Formula, Space group, Case, Method, Remark, Result
amorphous MgSiO3, -, "reaction Mg-O + H2 → Mg-H + H-O of one molecule with one Mg-O bond, at one 1.91 Å bond picked for a low transition state, with the attacked Mg bonded to 5 O, and the leaving O to 1 Si and 2 Mg at angles of 88° and 170° to the bond", r2SCAN+rVV10, not checked against measurements; a learned potential made the glass; other bonds change too; the search is unsure in glasses with a metal, initial-state energy (molecule next to the bond) referenced to the free gas and the bare glass -0.11 eV
zinc blende Zn0.67Mg0.33O with Ca on 4.17% of the cation sites, -, "stress-free, one quasi-random Zn30Mg16Ca2O48 cell", r2SCAN+rVV10, -, volume per cation site 23.79 Å³
Ni substituting for Pt next to a Se vacancy in free-standing monolayer 1T-PtSe2, -, -, r2SCAN+rVV10, -, stable charge state at midgap Fermi level 0.00 e
orthorhombic Al2Ti, Cmmm, "C_i-v_Al pair, vacancy on the 2d Al site, in a hole beside the vacant site, with the a axis shorter than b", r2SCAN + defect scattering theory, not checked against measurements; probably only metastable against splitting into two defects, "Tr(Δρ_0)/(3c) (c → 0) 15.6 μΩ cm per at.%; Δρ_0,a/c in the dilute limit 8.49 μΩ cm per at.%; b-axis residual resistivity per atomic percent in the dilute limit 14.4 μΩ cm per at.%; out-of-plane (c-axis) residual resistivity per at.%, dilute limit 24.0 μΩ cm per at.%"
monoclinic hafnium oxide, -, "Sc_Hf-Ta_Hf pair, charge 0, atom: O with 1 Ta at 1.93 Å, 1 Hf at 2.08 Å and 1 Sc at 2.23 Å, 1.9 Å from the defect", r2SCAN, -, QTAIM atomic charge of O in the ground state -1.24 e; Δq_Bader(O) relative to the pristine bulk 0.05 e
H/Si(100)-(2×1) at 1 ML coverage (one H on each dimerized Si), -, "band of the Si-Si stretch of Si bonded to three C and Si (mixed with the motion of the slab's own bonds; one mode per cell) at the reacting site after the step Si-H* + SiMe3Cl → Si-SiMe3* + HCl, cell area 1.2 nm²", r2SCAN+rVV10, "the product may have lower forms; less sure, as it couples to atoms that were held", contribution of the assigned motion to the band 65 %
rhombohedral indium gallium zinc oxide, R3m, "Nb_Zn, ordered model, q = +3", HSE06 (partly with r2SCAN force constants) + T-matrix, "not checked against measurements; the defect's scattering is probably a little low; a charged defect's resonance can depend on the cell's size; the real, disordered material conducts heat much less well", "lowest resonance frequency in phonon scattering from the phase shifts, including broad resonances 1.9 THz"
amorphous-phase LaAlO3, -, "one H2 molecule, at one cell's bottleneck, in a ring of 2 Al, 2 La and 4 O atoms, centred 1.13 Å from the nearest atom of the undisturbed glass, closest contact H to O 1.87 Å", r2SCAN+rVV10, "not checked against measurements; a learned potential made the glass; bonds of the glass change; for the intact gas, which may also react with the glass; a lower site may be missing", migration energy E_m (deepest site to the peak of the lowest-barrier path across the glass) 1.22 eV
C, Fd-3m, "Sn on C's site next to a vacancy of C, charge -1, spin 1/2, about C2h symmetry, nucleus: C with 3 C at 1.51 to 1.52 Å and 1 Sn at 2.09 Å, with the most spin, mean of 4 alike", DD-PBE0 on HSE06 geometries, -, ¹³C isotropic hyperfine parameter a_iso 64.7 MHz; b(¹³C) (where A∥ = a + 2b) 22.3 MHz; local spin population from Voronoi analysis 0.188 electrons
single Ni atom adsorbed on a two-monolayer pseudomorphic Ni film on Ru(0001), -, -, r2SCAN+rVV10, this method missed its lab check on metal adatoms; it's partly embedded in the top layer; the added element's arrangement is assumed, adsorption energy relative to the free atom (negative = bound) -4.119 eV
SiH2Cl2 adsorbate on Si-terminated Mo3Si(110) bearing 8.9 Cl atoms nm⁻², -, surface cell area 1.35 nm², rev-vdW-DF2, "a rough estimate, and no saddle; the path's top lies elsewhere", "energy cost of forcing the molecule through the layer, with respect to the gas 1.75 eV"
"an SnS-type monolayer of SiGeSeTe (Si and Se above, Ge and Te below)", -, "in a form with the cell's two metals shifted opposite ways, on the polar form's lattice", r2SCAN+rVV10, "not checked against measurements; the gap closes away from the polar form, so it's sensitive to the k-mesh", energy referenced to the polar state 239.98 meV per 4-atom cell
NbSi2, P6222, "free-standing 0.78 nm thick (10-11) film, 20 atomic layers, both faces Si-terminated and cut 0.67 Å above the next Si layer, 300 K, current along [11-2-3]", RPBE on rescaled r2SCAN geometries, not checked against measurements; partly reconstructed from the ideal cut, Sharvin conductance per width G_Sh/W at a Fermi-level offset of -0.2 eV 2.38 G₀/nm; Sharvin conductance per width G_Sh/W at a Fermi-level offset of -0.1 eV 1.36 G₀/nm; Sharvin conductance per width G_Sh/W at a Fermi-level offset of +0.1 eV 2.21 G₀/nm; Sharvin conductance per width G_Sh/W at a Fermi-level offset of +0.2 eV 2.59 G₀/nm
wurtzite aluminum nitride, -, "Y_Al-Zr_Al pair, charge -1, spin 1, about Cs symmetry, nucleus: Zr with 5 N at 2.10 to 2.79 Å, part of the defect and with the most spin", r2SCAN on HSE06 geometries, sensitive to the k-mesh, local spin population from Voronoi analysis 0.889 electrons
β-ZrF4(100) bearing one additional ZrF4 unit, -, "reaction Zr* + 4 F* + 2 Si(CH3)3(OCH3)(g) → ZrF2(OCH3)2(g) + 2 SiF(CH3)3(g) at the added Zr atom (originally bonded to 6 F), 1.54 nm² surface cell", HSE06-D3(BJ)//r2SCAN+rVV10, r2SCAN+rVV10 missed its lab check on which materials etch, ΔE_overall per atom removed 1.35 eV
cubic boron arsenide, F-43m, "shear plane (111), shear direction [11-2], isotropic tension held at 2 GPa, remaining stresses relaxed, with the hydrostatically expanded crystal as the stress and strain reference", r2SCAN, -, strain enthalpy at 42% shear strain 549.1 meV atom⁻¹; strain enthalpy at 45.5% shear strain 610.9 meV atom⁻¹